Computed values

| Crystal | Space group | Functional | Result |
|---|---|---|---|
| Ti2P | I4/mmm | r²SCAN | V_zz(P) -0.48 ×10²¹ V/m²; EFG asymmetry parameter η at the P site 0.00 |
| CdZn3Te4 | P-43m | r²SCAN+rVV10 | V_zz(Cd) 0.00 ×10²¹ V/m²; V_zz(Zn) -0.93 ×10²¹ V/m²; EFG asymmetry parameter η at the Zn site 0.00; magnitude of the Zn quadrupole coupling constant 2.73 MHz; highest pure quadrupole resonance frequency of zinc 0.819 MHz; V_zz(Te) -4.58 ×10²¹ V/m² |
| La5Pd2Al | I4/mcm | r²SCAN | V_zz(Pd) -5.93 ×10²¹ V/m²; EFG asymmetry parameter η at the Pd site 0.06; magnitude of the Pd quadrupole coupling constant 94.6 MHz; highest pure quadrupole resonance frequency of palladium 28.4 MHz; V_zz(Al) -0.27 ×10²¹ V/m²; EFG asymmetry parameter η at the Al site 0.00 |
| Gd3Rh2Ag | P4/mmm | r²SCAN | V_zz(Ag) 1.96 ×10²¹ V/m²; EFG asymmetry parameter η at the Ag site 0.00 |
| K2YNpO6 | Fm-3m | r²SCAN | V_zz(K) 0.00 ×10²¹ V/m²; V_zz(Y) 0.00 ×10²¹ V/m²; V_zz(Np) 0.00 ×10²¹ V/m²; V_zz(O) 3.05 ×10²¹ V/m²; EFG asymmetry parameter η at the O site 0.00; magnitude of the O quadrupole coupling constant 1.89 MHz |
| Ag5Zn6Al | Immm | r²SCAN | V_zz(Al) -0.29 ×10²¹ V/m²; EFG asymmetry parameter η at the Al site 0.38; magnitude of the Al quadrupole coupling constant 1.03 MHz; highest pure quadrupole resonance frequency of aluminum 0.301 MHz |
| LiTlSnBr4 | P2_1/m | r²SCAN+rVV10 | V_zz(Li) -0.021 ×10²¹ V/m²; EFG asymmetry parameter η at the Li site 0.07; magnitude of the Li quadrupole coupling constant 0.021 MHz; highest pure quadrupole resonance frequency of lithium 0.010 MHz; V_zz(Tl) -9.32 ×10²¹ V/m²; EFG asymmetry parameter η at the Tl site 0.40 |
| BaCrIO6 | P312 | r²SCAN | V_zz(O) 13.1 ×10²¹ V/m²; EFG asymmetry parameter η at the O site 0.36; magnitude of the O quadrupole coupling constant 8.13 MHz; highest pure quadrupole resonance frequency of oxygen 2.38 MHz |
| RbGeI2Br | Cm | r²SCAN+rVV10 | V_zz(Rb) -0.55 ×10²¹ V/m²; EFG asymmetry parameter η at the Rb site 0.51; magnitude of the Rb quadrupole coupling constant 1.79 MHz; highest pure quadrupole resonance frequency of rubidium 0.931 MHz; V_zz(Ge) -2.06 ×10²¹ V/m²; EFG asymmetry parameter η at the Ge site 0.06 |
| Pd6GeBi2 | Immm | r²SCAN | V_zz(Ge) 3.73 ×10²¹ V/m²; EFG asymmetry parameter η at the Ge site 0.98; magnitude of the Ge quadrupole coupling constant 17.7 MHz; highest pure quadrupole resonance frequency of germanium 2.70 MHz; V_zz(Bi) -27.1 ×10²¹ V/m²; EFG asymmetry parameter η at the Bi site 0.95 |
| Ba3Al2N4 | C2/c | r²SCAN | V_zz(Al) 1.14 ×10²¹ V/m²; EFG asymmetry parameter η at the Al site 0.92; magnitude of the Al quadrupole coupling constant 4.04 MHz; highest pure quadrupole resonance frequency of aluminum 1.08 MHz |
| K2YbCdAs2 | P-4m2 | r²SCAN+rVV10 | V_zz(K) -0.38 ×10²¹ V/m²; EFG asymmetry parameter η at the K site 0.68; magnitude of the K quadrupole coupling constant 0.554 MHz; highest pure quadrupole resonance frequency of potassium 0.298 MHz; V_zz(Cd) 4.35 ×10²¹ V/m²; EFG asymmetry parameter η at the Cd site 0.00 |
| Mg2Au4Al3 | Cmce | r²SCAN | V_zz(Mg) -1.33 ×10²¹ V/m²; EFG asymmetry parameter η at the Mg site 0.62; magnitude of the Mg quadrupole coupling constant 6.42 MHz; highest pure quadrupole resonance frequency of magnesium 1.81 MHz |
| Ca2Pd6BiSb | C2/m | r²SCAN | V_zz(Ca) -1.65 ×10²¹ V/m²; EFG asymmetry parameter η at the Ca site 0.93; magnitude of the Ca quadrupole coupling constant 1.62 MHz; highest pure quadrupole resonance frequency of calcium 0.316 MHz; V_zz(Bi) 35.1 ×10²¹ V/m²; EFG asymmetry parameter η at the Bi site 0.46 |
| V2Se3 | C2/c | r²SCAN | V_zz(V) -3.45 ×10²¹ V/m²; EFG asymmetry parameter η at the V site 0.52; magnitude of the V quadrupole coupling constant 4.34 MHz; highest pure quadrupole resonance frequency of vanadium 0.905 MHz |
| Ag2TeS | P2_1 | r²SCAN | V_zz(Te) 75.5 ×10²¹ V/m²; EFG asymmetry parameter η at the Te site 0.32; V_zz(S) 16.2 ×10²¹ V/m²; EFG asymmetry parameter η at the S site 0.16; magnitude of the S quadrupole coupling constant 27.2 MHz; highest pure quadrupole resonance frequency of sulfur 13.6 MHz |